Calculated properties

compound; system; functional; remark; 0 K bond dissociation energy [eV]
the gas-phase dissociation CoMe(CO)3 → Co(CO)3 + CH3; -; PBE0-D3(BJ)//ωB97X-D3(BJ); "not checked against measurements; the double hybrid and the other functionals disagree; a ground state's spin is unsure"; 1.56
gas-phase dissociation BCl(NMe2) → BCl + NMe2; -; PBE0-D3(BJ)//ωB97X-D3(BJ); not checked against measurements; 3.89
reaction RuH₂Cl₂(g) → RuHCl₂(g) + H(g); -; r²SCAN-D4//ωB97X-D3(BJ); not checked against measurements; 2.54
MoO(OH)(g) dissociating to MoO(g) and OH(g); -; CCSD(T)//ωB97X-D3(BJ); "not checked against measurements; some of this molecule's thresholds have a large triples correction"; 5.03
gas-phase dissociation Ir(Me-amd)(CO)2 → Ir(CO)2 + Me-amd; Me-amd: N,N'-dimethylacetamidinato; PBE0-D3(BJ)//ωB97X-D3(BJ); not checked against measurements; 4.33
MoBr₂(CO)(g) dissociating to MoBr₂(g) and CO(g); -; ωB97M-V//ωB97X-D3(BJ); not checked against measurements; 1.03
reaction CFCl₂Br(g) → CFClBr(g) + Cl(g); -; CCSD(T)//ωB97X-D3(BJ); not checked against measurements; 3.18
reaction NHBr₂(g) → NHBr(g) + Br(g); -; ωB97M-V//ωB97X-D3(BJ); not checked against measurements; 1.58
reaction NbF₄Cl(g) → NbF₄(g) + Cl(g); -; r²SCAN-D4//ωB97X-D3(BJ); not checked against measurements; 3.87
gas-phase dissociation WCp2H2 → WCpH2 + Cp; -; PBE0-D3(BJ)//ωB97X-D3(BJ); "not checked against measurements; a ground state's spin is unsure"; 5.43
gas-phase dissociation Ru(Me-amd)(CO) → Ru(Me-amd) + CO; Me-amd: N,N'-dimethylacetamidinato; PBE0-D3(BJ)//ωB97X-D3(BJ); "not checked against measurements; a ground state's spin is unsure"; 2.81
gas-phase dissociation InCl3(OMe2) → InCl2(OMe2) + Cl; -; PBE0-D3(BJ)//ωB97X-D3(BJ); not checked against measurements; 3.89
the gas-phase dissociation GeCl3(NiPr2) → GeCl3 + NiPr2; -; ωB97M-V//ωB97X-D3(BJ); not checked against measurements; 3.03
AlF(NH₂)(g) dissociating to AlF(g) and NH₂(g); -; ωB97M-V//ωB97X-D3(BJ); not checked against measurements; 2.15
the gas-phase dissociation GeH2(CF3) → GeH2 + CF3; -; r²SCAN-D4//ωB97X-D3(BJ); not checked against measurements; 2.13
gas-phase dissociation BMe2(OSiMe3) → BMe(OSiMe3) + CH3; -; ωB97M-V//ωB97X-D3(BJ); not checked against measurements; 4.39
gas-phase dissociation Pt(MeCp)Me2 → PtMe2 + MeCp; -; B2GP-PLYP-D3(BJ)//ωB97X-D3(BJ); not checked against measurements; 2.41
the gas-phase dissociation CoOCl → CoCl + O; -; PBE0-D3(BJ)//ωB97X-D3(BJ); not checked against measurements; 4.15
the gas-phase dissociation ZnEt(NH2) → ZnEt + NH2; -; B2GP-PLYP-D3(BJ)//ωB97X-D3(BJ); not checked against measurements; 3.53
the gas-phase dissociation CH2FI → CH2F + I; -; B2GP-PLYP-D3(BJ)//ωB97X-D3(BJ); not checked against measurements; 2.17
gas-phase dissociation BH(NMe2) → BH + NMe2; -; B2GP-PLYP-D3(BJ)//ωB97X-D3(BJ); not checked against measurements; 4.75
gas-phase dissociation CuH(hfac) → Cu(hfac) + H; hfac: hexafluoroacetylacetonato; B2GP-PLYP-D3(BJ)//ωB97X-D3(BJ); "not checked against measurements; the double hybrid and the other functionals disagree"; 1.04
W(CO)₅(N₂)(g) dissociating to W(CO)₄(N₂)(g) and CO(g); -; r²SCAN-D4//ωB97X-D3(BJ); not checked against measurements; 2.03
Sn + CF₃ dissociation channel of the isolated Sn(CF₃) molecule; -; CCSD(T)//ωB97X-D3(BJ); "not checked against measurements; an atom's spin-orbit lowering may be too small"; 2.30
the gas-phase dissociation SiMe(NHMe) → SiMe + NHMe; -; ωB97M-V//ωB97X-D3(BJ); not checked against measurements; 4.35
gas-phase dissociation SiCl4(PMe3) → SiCl4 + PMe3; -; r²SCAN-D4//ωB97X-D3(BJ); not checked against measurements; 0.24
the gas-phase dissociation Rh(hfac)(C2H4)2 → Rh(C2H4)2 + hfac; hfac: hexafluoroacetylacetonato; B2GP-PLYP-D3(BJ)//ωB97X-D3(BJ); not checked against measurements; 4.39
the gas-phase dissociation AlH3(PMe3) → AlH2(PMe3) + H; -; r²SCAN-D4//ωB97X-D3(BJ); not checked against measurements; 3.40
reaction BHF₂(g) → BHF(g) + F(g); -; B2GP-PLYP-D3(BJ)//ωB97X-D3(BJ); not checked against measurements; 7.35
gas-phase dissociation Hf(NMe2)2(OH) → Hf(NMe2)(OH) + NMe2; -; PBE0-D3(BJ)//ωB97X-D3(BJ); not checked against measurements; 3.77
reaction MoCl₃I(g) → MoCl₂I(g) + Cl(g); -; r²SCAN-D4//ωB97X-D3(BJ); not checked against measurements; 3.70
gas-phase dissociation dmae → (CH3)2NCH2CHO + H; parent molecule: 2-dimethylaminoethoxyl radical; r²SCAN-D4//ωB97X-D3(BJ); not checked against measurements; 1.12